Calculated properties

In5B6Se6 [P-1]
functional: DFT-r2SCAN
E_f: -0.36 eV per atom

TaOI2Br [C2/m]
functional: HSE06+D3
E_f: -1.27 eV per atom

Sc4Ir8Al3Si [Pm-3m]
functional: DFT-r2SCAN
E_f: -1.01 eV per atom

TiAgIn [F-43m]
functional: DFT-r2SCAN
E_f: 0.07 eV per atom

Sr4PtSb2 [I-42d]
functional: DFT-r2SCAN
E_f: -1.10 eV per atom

Cs3Cu5O4 [C2/m]
functional: r²SCAN+U
E_f: -0.91 eV per atom

Cu(CO)(PF6) [P2_13]
functional: r²SCAN+U+rVV10
E_f: -2.10 eV per atom

K2TlAsTe3 [P2_13]
functional: r²SCAN+rVV10
E_f: -0.66 eV per atom

Cu2Sb-type MnFeAs
functional: DFT-r2SCAN
E_f: -0.29 eV per atom

Rb16PdGe7Cl46 [I4/mmm]
functional: r²SCAN+rVV10
E_f: -1.70 eV per atom

DyCu4Ag [F-43m]
functional: DFT-PBEsol
E_f: -0.26 eV per atom

NH4AlGeO4 [I-4]
functional: DFT-r2SCAN
E_f: -1.51 eV per atom